DFT results

1. gas-phase reaction [InCl2(OAc)]2 → 2 InCl2(OAc): a collision-limit estimate on CCSD(T)//PBE0-D3(BJ) (remark: not checked against measurements) log10 of an upper bound on the high-pressure rate constant in s⁻¹ (200 °C) 7.7, log10 of an upper bound on the high-pressure rate constant in s⁻¹ (300 °C) 9.7, log10 of an upper bound on the high-pressure rate constant in s⁻¹ (400 °C) 11.1
2. gas-phase reaction Li(OAc) → Li + OAc: a collision-limit estimate on ωB97M(2)//PBE0-D3(BJ) (remark: not checked against measurements) log10 of an upper bound on the high-pressure rate constant in s⁻¹ (200 °C) -38.5, log10 of an upper bound on the high-pressure rate constant in s⁻¹ (300 °C) -28.9, log10 of an upper bound on the high-pressure rate constant in s⁻¹ (400 °C) -22.2
3. gas-phase reaction [NbH5]2 → 2 NbH5: a collision-limit estimate on ωB97M-V//PBE0-D3(BJ) (remark: not checked against measurements; unsure, as CCSD(T) disagrees) log10 of an upper bound on the high-pressure rate constant in s⁻¹ (200 °C) -10.5, log10 of an upper bound on the high-pressure rate constant in s⁻¹ (300 °C) -5.4, log10 of an upper bound on the high-pressure rate constant in s⁻¹ (400 °C) -1.8
4. gas-phase reaction AlMe2(NHEt) → AlMe2 + NHEt: a collision-limit estimate on CCSD(T)//PBE0-D3(BJ) (remark: not checked against measurements) log10 of an upper bound on the high-pressure rate constant in s⁻¹ (200 °C) -28.5, log10 of an upper bound on the high-pressure rate constant in s⁻¹ (300 °C) -20.2, log10 of an upper bound on the high-pressure rate constant in s⁻¹ (400 °C) -14.4
5. gas-phase reaction MoH5 → MoH4 + H: a collision-limit estimate on ωB97M(2)//PBE0-D3(BJ) (remark: not checked against measurements) log10 of an upper bound on the high-pressure rate constant in s⁻¹ (200 °C) -8.2, log10 of an upper bound on the high-pressure rate constant in s⁻¹ (300 °C) -4.0, log10 of an upper bound on the high-pressure rate constant in s⁻¹ (400 °C) -1.1
6. gas-phase reaction BeMe2 → BeMe + Me: a collision-limit estimate on CCSD(T)//PBE0-D3(BJ) (remark: not checked against measurements) log10 of an upper bound on the high-pressure rate constant in s⁻¹ (200 °C) -25.2, log10 of an upper bound on the high-pressure rate constant in s⁻¹ (300 °C) -17.7, log10 of an upper bound on the high-pressure rate constant in s⁻¹ (400 °C) -12.5
7. gas-phase reaction Ag(acnac) → Ag + acnac, acnac: 4-methylamino-3-penten-2-onato: a collision-limit estimate on ωB97M-V//PBE0-D3(BJ) (remark: not checked against measurements) log10 of an upper bound on the high-pressure rate constant in s⁻¹ (200 °C) -7.9, log10 of an upper bound on the high-pressure rate constant in s⁻¹ (300 °C) -3.5, log10 of an upper bound on the high-pressure rate constant in s⁻¹ (400 °C) -0.5
8. gas-phase reaction In(vinyl)3 → In(vinyl)2 + vinyl: a collision-limit estimate on ωB97M-V//PBE0-D3(BJ) (remark: not checked against measurements) log10 of an upper bound on the high-pressure rate constant in s⁻¹ (200 °C) -14.1, log10 of an upper bound on the high-pressure rate constant in s⁻¹ (300 °C) -8.2, log10 of an upper bound on the high-pressure rate constant in s⁻¹ (400 °C) -4.0
9. gas-phase reaction In(OAc) → In + OAc: a collision-limit estimate on ωB97M-V//PBE0-D3(BJ) (remark: not checked against measurements; spin-orbit coupling is treated only roughly) log10 of an upper bound on the high-pressure rate constant in s⁻¹ (200 °C) -31.1, log10 of an upper bound on the high-pressure rate constant in s⁻¹ (300 °C) -22.9, log10 of an upper bound on the high-pressure rate constant in s⁻¹ (400 °C) -17.1
10. gas-phase reaction GeH3(OSiMe3) → GeH3 + OSiMe3: a collision-limit estimate on r2SCAN-D4//PBE0-D3(BJ) (remark: not checked against measurements) log10 of an upper bound on the high-pressure rate constant in s⁻¹ (200 °C) -26.6, log10 of an upper bound on the high-pressure rate constant in s⁻¹ (300 °C) -18.8, log10 of an upper bound on the high-pressure rate constant in s⁻¹ (400 °C) -13.3
11. gas-phase reaction TeHEt → TeH + Et: a collision-limit estimate on CCSD(T)//PBE0-D3(BJ) (remark: not checked against measurements; spin-orbit coupling is treated only roughly) log10 of an upper bound on the high-pressure rate constant in s⁻¹ (200 °C) -5.9, log10 of an upper bound on the high-pressure rate constant in s⁻¹ (300 °C) -1.8, log10 of an upper bound on the high-pressure rate constant in s⁻¹ (400 °C) 1.1
12. gas-phase reaction Li(iPr-amd) → Li + iPr-amd, iPr-amd: N,N'-diisopropylacetamidinato: a collision-limit estimate on ωB97M(2)//PBE0-D3(BJ) (remark: not checked against measurements) log10 of an upper bound on the high-pressure rate constant in s⁻¹ (200 °C) -23.8, log10 of an upper bound on the high-pressure rate constant in s⁻¹ (300 °C) -16.7, log10 of an upper bound on the high-pressure rate constant in s⁻¹ (400 °C) -11.7